{"formula": "Ta adatom on a freestanding 2H-WSe2 monolayer", "xc": "r²SCAN+rVV10", "remark": "the same atoms are lower as another defect; not checked against measurements", "formation energy when neutral (from bcc Ta) [eV]": 5.62}
{"formula": "Br adatom on a freestanding 2H-MoS2 monolayer", "xc": "rev-vdW-DF2", "remark": "not checked against measurements", "formation energy when neutral (from solid Br) [eV]": 0.73}
{"formula": "Bi on S's site in free-standing monolayer 2H-WS2", "xc": "rev-vdW-DF2", "remark": "not checked against measurements", "formation energy when neutral (from solid Bi and α-S) [eV]": 2.91}
{"formula": "interstitial chromium within the layer of free-standing single-layer 2H-MoTe2", "xc": "rev-vdW-DF2", "remark": "its spin or shape changed in this method; not checked against measurements", "formation energy when neutral (from bcc Cr) [eV]": 1.58}
{"formula": "Rh_Pt in free-standing monolayer 1T-PtSe2", "xc": "r²SCAN+rVV10", "remark": "not checked against measurements", "formation energy when neutral (from fcc Rh and fcc Pt) [eV]": 0.60}